First-principles data

Q: What does LAK on r2SCAN geometries give for an O atom (bonded to 2 Ga and 1 Zn; 2.95 Å from the defect) at an O vacancy with one H 4.1 Å away (charge +1; as H on metal; the missing O was bonded to 2 Ga and 1 Zn; the metals nearest to the vacant site are Zn at 2.0 Å, Ga at 2.5 Å, Ga at 3.3 Å, In at 3.6 Å and In at 3.7 Å) in a-InGaZnO4 (low density, 4.75 g/cc) (remark: such values missed their lab check; a learned potential made the glass; includes a lasting rearrangement of the glass)?
A: The electric quadrupole coupling constant C_Q of the O-17 nucleus is 4.28 MHz.